First-principles data

the reaction H2* + I* → HI* + H* on Al/Sc-terminated Al3Sc(111) by optB88-vdW//rev-vdW-DF2 (remark: not checked against measurements) => surface reaction energy ΔE, each adsorbate in its own cell 1.25 eV
initially unpassivated, dimerized diamond (100) in the symmetric (2×1) structure, after adsorbing 7.9 fluorine atoms per nm², removal of one surface atom as CF4(g), in-plane supercell area: 1.01 nm2 by rev-vdW-DF2//r2SCAN+rVV10 (remark: not checked against measurements; an upper bound; r2SCAN+rVV10's magnetism here may be an artefact) => E_rem, lowest value among the sites found, any ligands sourced from the surface 8.84 eV